First-principles data

When the point defect Vac_K (q = 0) in potassium lead iridium hydride KPbIrH6 (space group P3m1) (72-atom cell, from the pure elements) is calculated with GGA-PBEsol, the ΔEf is 2.7 eV.
We ran MACE-MPA-0 (machine-learned potential) on a neutral Mg-on-Al antisite (site 3 of 6) in MgAl10O16 (space group R3m) (27-atom cell, from the pure elements) and found that its ΔEf is 1.8 eV.
When the point defect Vac_Y (q = 0) (site 2 of 2) in intermetallic LaY4Al5 (space group P4/mmm) (40-atom cell, from the pure elements) is calculated with r2SCAN+SOC (remark: doubtful: it includes the strain energy of another functional's geometry), the ΔEf is 2.0 eV.
When the point defect Bi_Te (q = 0) (next to 2 Bi and 1 Sb) in Bi5SbS4Te5 (space group P1) (30-atom cell, from the pure elements) is calculated with r2SCAN+D3(BJ), the ΔEf is 0.7 eV.
We ran HSE on a neutral Cu vacancy in AuAgCuIn3 (space group C2/m) (36-atom cell, from the pure elements) (remark: doubtful: it includes the strain energy of another functional's geometry) and found that its ΔEf is 0.2 eV.
When the point defect Vac_Cu (q = 0) in intermetallic CaRhCu4 (space group F-43m) (24-atom cell, from the pure elements) is calculated with GGA-PBEsol, the ΔEf is 1.1 eV.
We ran MACE-MPA-0 (machine-learned potential) on the point defect Va_Nb (q = 0) in NbVGe2Sb2 (space group P4mm) (24-atom cell, from the pure elements) and found that its ΔEf is 2.0 eV.
When a neutral La vacancy in LaAg5 (space group F-43m) (24-atom cell, La-rich) is calculated with WC (remark: doubtful: it includes the strain energy of another functional's geometry), the ΔEf is 3.8 eV.